Simulation summary

compound, symmetry, theory, remark, energy of mixing from AgBC4N4 and AgBC4P4 in the P-43m structure [meV/atom]
rhombohedral AgBC4P3N, "R3m, no. 160", PBEsol+D3(BJ), doubtful: it includes the strain energy of another functional's geometry, -25.59
orthorhombic AgBC4P2N2, "Cmm2, no. 35", PBEsol+D3(BJ), doubtful: it includes the strain energy of another functional's geometry, -35.80